Simulation summary

[PET-OMat-S+D3(BJ) (machine-learned potential)] orthorhombic RbKS in Pnma: E_f = -1.16 eV per atom
[r2SCAN] hexagonal Y3NiZn2Al3 in P-62m, uniaxial [0001] strain of +2%: mean ε_trans = -0.882 %
[HSE06] hexagonal SiO2 in P6_322: electron effective mass = 0.58 m_e; vs observed: SiO2 (amorphous): electron mass 0.5 m_e (film, tunnelling effective mass, thermally grown thin oxide, Fowler-Nordheim tunnelling)
[HSE06] rhombohedral Re3ZrS4Te4 in R3m: density of states within about 0.4 eV of the Fermi energy = 0.286 states/eV per atom
[PBEsol] Fe3CoNi4 in C2/m, on the lattice of Fe3CoPd4 (remark: doubtful): net spin moment = 1.62 μ_B/atom
[PBEsol] rhombohedral CaCoNi3O8 in R-3m: bulk elastic modulus = 102 GPa
[PBEsol] monoclinic InNbO4 in C2/c: computed lowest direct bandgap = 2.374 eV
[r2SCAN] rhombohedral V4TiC5 in R-3m, +2% isotropic strain within the (0001) plane: density of states within about 0.2 eV of the Fermi energy = 0.394 states/eV per atom, strain energy Es = 14.84 meV/atom, avg. in-plane stress (+ = tension) = 12.58 GPa
[PBEsol] cubic Fe6PtPd in Fm-3m, uniaxial [001] strain of +0.5%: cell volume per atom = 12.4 Å³/atom
[r2SCAN] monoclinic WIr3Co2 in C2/m, uniaxial [001] strain of -2.25%: computed E_gap = 0.00 eV
[HSE06] rhombohedral KScBi2O6 in R3, ordered, space group R3, 38% unlike pairs: E_f = -1.75 eV per atom
[PBEsol+DMFT] MnFe2Si in Fm-3m: largest long-lived d-shell local moment in the paramagnetic state = 2.668 Bohr magnetons, largest equal-time local magnetic moment of any d shell = 3.011 Bohr magnetons
[MACE-MPA-0 (machine-learned potential)] orthorhombic BaNi2Si in Pmmn: VRH shear modulus G = 21.98 GPa, aggregate Young's modulus Y (VRH) = 59.20 GPa, ν (Hill average) = 0.347, longitudinal wave speed cL in a polycrystal = 4.036 km/s, transverse wave speed cT in a polycrystalline solid = 1.954 km/s, Debye temperature from elastic constants = 239.3 K
[r2SCAN] rhombohedral TaTi3Si4C8 in R3m, at p = 2 GPa: density of states within about 0.4 eV of the Fermi energy = 0.163 states/eV per atom
[PBEsol] monoclinic La2SiO5 in C2/c, +3% isotropic strain within the (001) plane: strain energy Es = 13.61 meV/atom, avg. in-plane stress (+ = tension) = 4.526 GPa
[r2SCAN] trigonal ZrAl5C4 in P3m1: density of states within about 0.2 eV of the Fermi energy = 0.289 states/eV per atom